We ran r2SCAN+rVV10 on a free-standing HfO₂ slab (parent phase: monoclinic P21/c, orientation: (111), cation layers: 6) (bare, doped with 2 N for O and 1 O vacancy per 49 Å² cell, dopants in the outermost cation layer) (remark: this method missed its lab check) and found that its segregation energy from the film's middle (negative if favorable) is -0.643 eV per N.